First-principles data

diamond-cubic Ge (Fd-3m), Ga on Ge's site next to S on Ge's site, net spin 0 μB at charge +1 and 1 μB at charge 0
functional: HISS
mass-weighted lattice relaxation ΔQ between the +1 and 0 charge states: 1.47 amu^½ Å
largest atomic displacement between the +1 and 0 charge states: 0.08 Å

beta-CSi, silicon self-interstitial, net spin 1 μB at charge +1 and 0 μB at charge 0
functional: HSE06
remark: one charge is never the lowest (negative U)
mass-weighted lattice relaxation ΔQ between the +1 and 0 charge states: 0.68 amu^½ Å
largest atomic displacement between the +1 and 0 charge states: 0.05 Å

anatase O₂Ti, cobalt dopant on a titanium site, net spin 3 μB at charge +2 and 2 μB at charge +1, in a metastable form at charge +2
functional: HISS
remark: the same atoms are lower as another defect
mass-weighted lattice relaxation ΔQ between the +2 and +1 charge states: 2.41 amu^½ Å
largest atomic displacement between the +2 and +1 charge states: 0.20 Å

HfO₄Zr (Pc), complex formed by a vacant oxygen site and a gallium dopant on a hafnium site, on the O site with 2 Hf + 1 Zr neighbours at a mean 2.11 Å, net spin 0 μB at charge -1 and 1 μB at charge -2
functional: DD-r2SCAN
mass-weighted lattice relaxation ΔQ between the -1 and -2 charge states: 4.77 amu^½ Å
largest atomic displacement between the -1 and -2 charge states: 0.48 Å

interstitial H near the interface of amorphous Al2O3 on SnO(001), 0.0 Å into the SnO from interface 1, bonded to 1 O at charge +1, bonded to 1 Sn at charge -1
functional: HSE06+D3(BJ)
remark: one site in one model; a metastable level; includes a wider rearrangement of the stack; the H stays a proton, with its electrons on the stack's own atoms; this method missed its lab check; includes rebonding
1D configuration coordinate offset ΔQ, charge states 0/-1: 13.9 amu^½ Å

cubic BAs (F-43m), Bi on B's site, net spin 0 μB at charge +2 and 1 μB at charge +1
functional: r2SCAN
mass-weighted lattice relaxation ΔQ between the +2 and +1 charge states: 0.76 amu^½ Å
largest atomic displacement between the +2 and +1 charge states: 0.04 Å

c-In₂O₃, complex formed by a vacant oxygen site and a hafnium dopant on an indium site, on the In site with 6 O neighbours at a mean 2.19 Å, net spin 0 μB at charge +3 and 1 μB at charge +2
functional: DD-r2SCAN
remark: the pair isn't bound at some charges
mass-weighted lattice relaxation ΔQ between the +3 and +2 charge states: 3.24 amu^½ Å
largest atomic displacement between the +3 and +2 charge states: 0.20 Å

diamond cubic Si, complex formed by the silicon self-interstitial and an arsenic substitutional, net spin 1 μB at charge +2 and 0 μB at charge +1, in a metastable form at charge +1
functional: r2SCAN
remark: one charge is never the lowest (negative U); it has rearranged away from the named sites; the pair isn't bound at some charges
mass-weighted lattice relaxation ΔQ between the +2 and +1 charge states: 2.75 amu^½ Å
largest atomic displacement between the +2 and +1 charge states: 0.49 Å

beta-Ga2O3 (C2/m), Ta on Ga's site, on the Ga site with 6 O neighbours at a mean 2.00 Å, net spin 0 μB at charge +2 and 1 μB at charge +1
functional: r2SCAN
remark: one charge would lose its carrier to a band
mass-weighted lattice relaxation ΔQ between the +2 and +1 charge states: 1.75 amu^½ Å
largest atomic displacement between the +2 and +1 charge states: 0.13 Å

alpha-Al₂O₃ (R-3c), carbon dopant on an oxygen site, net spin 1 μB at charge -1 and 0 μB at charge -2, in a metastable form at charge -1
functional: DD-r2SCAN
mass-weighted lattice relaxation ΔQ between the -1 and -2 charge states: 1.61 amu^½ Å
largest atomic displacement between the -1 and -2 charge states: 0.13 Å

β-N₄Si₃, complex formed by a carbon dopant on a silicon site and a carbon dopant on a silicon site, net spin 1 μB at charge -1 and 0 μB at charge -2, in a metastable form at charge -2
functional: DD-r2SCAN
remark: one charge is never the lowest (negative U)
mass-weighted lattice relaxation ΔQ between the -1 and -2 charge states: 1.46 amu^½ Å
largest atomic displacement between the -1 and -2 charge states: 0.26 Å

wurtzite GaN (P63mc), In on Ga's site next to Zn on Ga's site, net spin 1 μB at charge 0 and 0 μB at charge -1
functional: r2SCAN
mass-weighted lattice relaxation ΔQ between the 0 and -1 charge states: 0.53 amu^½ Å
largest atomic displacement between the 0 and -1 charge states: 0.02 Å